First-principles data

At the r2SCAN level, a pair made of substitutional nitrogen on the oxygen site and substitutional nitrogen on the oxygen site in C-type Y₂O₃ (charge +3, C1 symmetry, atom: the other of the defect's two N, with 1 N and 3 Y as neighbours) shows an Einstein frequency along the stiffest axis (all other atoms fixed) of 1338 cm-1, an Einstein wavenumber along the intermediate principal axis (all other atoms fixed) of 362 cm-1 and an Einstein-oscillator wavenumber ν̃_E for one atom vibrating along its axis of smallest force constant in an otherwise rigid lattice of 168 cm-1.

According to r2SCAN on HSE06 geometries, a pair made of substitutional silicon on the aluminum site and substitutional lithium on the aluminum site in w-AlN (charge 0, spin 1/2, about C1 symmetry, nucleus: Al with 4 N at 1.87 to 1.91 Å, 1.89 Å from the atom with the most spin, the lower in isotropic coupling's size of 2 such) has a ²⁷Al quadrupolar coupling constant of 5.24 MHz and a local spin population from Voronoi analysis of -0.005 electrons.

According to r2SCAN, an O atom (bonded to 1 Ga and 2 Zn; 3.77 Å from the defect) at interstitial H (charge -1; as a hydroxyl; nearest metals Ga at 2.2 Å, Ga at 2.2 Å, Zn at 2.4 Å, Ga at 2.9 Å and Ga at 3.1 Å) in amorphous Ga-Zn oxide (Ga:Zn = 2:1) (remark: such values missed their lab check; a learned potential made the glass; metals trap two of the electrons) has a NQCC C_Q for ¹⁷O of 4.68 MHz and an asymmetry η_Q of the quadrupole coupling tensor of 0.83.

According to r2SCAN, gold hopping between interstitial positions in orthorhombic IrSi (space group Pnma) (axes b < a < c) (remark: not checked against measurements) has an E_m along [010] of 1.52 eV, a migration barrier in all three dimensions of 2.37 eV, a dissolution energy of Au at the rate-limiting saddle point (reference: bulk gold) of 4.31 eV, an E_int − E_min, with E_int for the true interstitial and E_min for the lowest-energy form, on a host site of 1.19 eV and an activation energy for migration as a true interstitial, with no stop on a host atom's site of 2.29 eV.

According to r2SCAN, the P-4m2 phase of InAlP₂ with carbon substituted for 6.25% of its aluminum atoms (6.8×10²⁰ dopants per cm³) (ordered alloy, periodic array of neutral dopants, at the undoped r2SCAN lattice, site symmetry m, no spin-orbit coupling) (remark: not checked against measurements; another form is close in energy, and other methods may prefer it) has a doping-induced energy shift of the lowest sublevel of the split minority-spin conduction band minimum of -0.474 eV, a spectral wt. (lowest CB-edge sublevel, minority spin) of 13 %, an energy of the second-lowest minority-spin CBM-derived level relative to the undoped CBM of -0.022 eV, a spectral weight of the second-lowest CBM-derived level (minority spin) of 12 %, a doping-induced energy shift of the 3rd-lowest sublevel of the split conduction band edge, minority spin of 0.087 eV and a w_3 of the split conduction band minimum (minority spin) of 37 %.

According to ωB97M-V/SMD//B3LYP-D4, aqueous Ge(OH)-Si at a corner of a ten-atom cage cut from silicon and capped with H, as on a (111) face, with Si elsewhere (before any attack on the bond shown by the dash) has a Ge–Si(leaving group) Wiberg bond index of 0.97, an IAO-derived charge of the germanium center of 0.35 e, an IAO atomic charge on the departing Si atom of 0.27 e, a highest occupied MO energy of -9.034 eV and an orbital energy of the possibly diffuse LUMO of 0.162 eV.

According to r2SCAN, cubic PtAl₂ (space group Fm3̄m) (fluorite-type structure, under a constant hydrostatic pressure of 8 GPa, in tension along [100], other stresses relaxed, stress and strain counted from the hydrostatic state) has an ε_trans (⊥ load, ⊥ [010]) at ε_axial = +1% of -0.4 %, an ε_trans (⊥ load, ⊥ [010]) at ε_axial = +2.5% of -1.0 %, an ε_trans (⊥ load, ⊥ [010]) at ε_axial = +5% of -2.0 % and an ε_trans (⊥ load, ⊥ [010]) at ε_axial = +7.5% of -2.9 %.

According to LAK on r2SCAN geometries, an O atom (bonded to 4 In; 2.22 Å from the defect) at interstitial H (charge -1; as H on metal; nearest metals In at 1.8 Å, In at 1.9 Å, In at 2.1 Å, Zn at 3.1 Å and In at 3.4 Å) in amorphous InZnO_x (In/Zn = 5/1) (remark: such values missed their lab check; a learned potential made the glass; the structure isn't a minimum in HSE06; usually not the lowest form at this charge) has a NQCC C_Q for ¹⁷O of -2.24 MHz.

According to r2SCAN, a Ga atom (neighbours O at 1.83, 1.84 and 1.86 Å; H at 1.54 Å; nearest metal In at 2.94 Å; 1.54 Å from the defect) at an O vacancy with one H 3.4 Å away (charge -1; as H on metal; the missing O was bonded to 2 In, 1 Ga and 1 Zn; the metals nearest to the vacant site are In at 1.9 Å, In at 1.9 Å, In at 2.5 Å, Zn at 2.5 Å and Ga at 3.3 Å) in amorphous phase of In-Ga-Zn-O with 3:1:1 cation stoichiometry (remark: not checked against measurements; a learned potential made the glass; metals trap two of the electrons, and in HSE06 such forms are almost never as stable as charge +1; without the cell's charged background, about 0.2 eV higher per unit of positive charge; with the core hole its sign may differ) has a Ga 1s BE shift (initial state only) vs. mean Ga BE of the defect-free film of -0.39 eV and an initial-state contribution to the Ga 1s binding energy shift, referenced to the same atom with no defect present of -0.13 eV.

According to PBEsol ΔSCF on r2SCAN+rVV10 geometries, an F atom (bonded to 3 Ru of the surface) of reacted SF4 (split into F3S (on Ru) and F (on Ru)) on (0001) face of ruthenium with 25% of its hcp hollows filled by oxygen in a 2×2 superstructure (coverage 0.99 per nm²) (remark: not checked against measurements; other products may be lower) has a ΔE_B(F 1s) + Φ(adsorbate-free surface), relative to the average over 4 F bonded to S in gaseous SF₄ of -5.41 eV.

At the ωB97M-V/C-PCM//B3LYP-D4 level, the aqueous cleavage of the Sn-N bond of SnF3-NHSn(OH)3 (a cluster model of the oxidised surface of a nitride of Sn) by HF (3 further explicit waters, etchant at 1 mol/L, a path on which the metal first binds the new group) (remark: this method missed its lab check; no saddle was found, so a constrained structure stands in for it; includes the metal's uptake of water; the metal may hold too few waters; forms with a further bridge, which can be much lower, were left out) shows a ΔG_TS2 relative to the free reactants (Sn-N breaking, T = 25 °C) of -114.3 kJ mol⁻¹.

At the RPBE//rev-vdW-DF2 level, Al(C₂H₅)₂–acetylacetonate bond scission, Al(C₂H₅)₂(acac)* → Al(C₂H₅)₂* + acac*, on the aluminum-terminated Ni₂Al₃(101̄1) surface (acac: acetylacetonate) (remark: no saddle was found on the path) shows an energy barrier of the proposed pathway from the adsorbed reactant of 0.89 eV and a maximum energy along the proposed reaction path, relative to the gas-phase reactant of 0.09 eV.

According to DD-PBE0 on HSE06 geometries, substitutional iridium on the silicon site in zinc blende Si₀.₅Ge₀.₅ (an ordered alloy, charge 0, spin 1/2, about C3v symmetry, nucleus: Ge with 4 Si at 2.40 to 2.41 Å, 6.13 Å from the atom with the most spin, mean of 3 alike) has a local spin population from Voronoi analysis of 0.017 electrons.

At the ωB97M-V/SMD//B3LYP-D4 level, Si-N bond scission by aqueous HF in Si(NH₂)₂(OH)-NHSiH₃ (a model cluster for Si3N4) (6 further explicit waters, etchant at 1 mol/L, associative path) (remark: this method missed its lab check) shows a ΔG(separated reactants → adduct IM3) at 25 °C of -49.2 kJ mol⁻¹, a free energy ΔG at 25 °C of transition state 4 (formation of the Si-F bond) relative to the free reactants of -14.4 kJ mol⁻¹, a Gibbs free energy of the fourth intermediate (adduct) relative to the separated reactants at 25 °C of -62.8 kJ mol⁻¹, a TS5 Gibbs free energy w.r.t. reactants at infinite separation (H transfer, 25 °C) of -30.5 kJ mol⁻¹, a relative free energy ΔG of the adduct IM5 at 25 °C (separated reactants taken as zero) of -33.1 kJ mol⁻¹ and a relative free energy ΔG of the adduct intermediate Int6 at 25 °C with the separated reactants taken as zero of -30.8 kJ mol⁻¹.

According to r2SCAN+rVV10, Mg adatom on a free-standing 1H-WSe₂ monolayer with two neighbouring V_Se2 column vacancies, top and bottom Se missing in each (remark: not checked against measurements; a trap on the path costs more to leave; leaving the opening costs more) has an activation energy for penetration of the sheet from the site where it lands of 1.60 eV.

According to rev-vdW-DF2, the band of the O-H stretch of hydrogen-bonded OH bonded to two Hf (the higher in wavenumber of 2 such; one mode per cell) at the reacting site before the step O-H* + O-MoO2Cl* → (O)2MoO2* + HCl (earlier: MoO2Cl2 binds at O-H and loses Cl as HCl) on hydroxyl-terminated monoclinic HfO₂(1̄11) with 2.3 terminal and 2.3 bridged OH per nm² (1.3 nm² cell) (remark: such values missed their lab check in r2SCAN+rVV10; other bonds also changed, which the equation doesn't show) has a ν̃_harm of 3524 cm-1.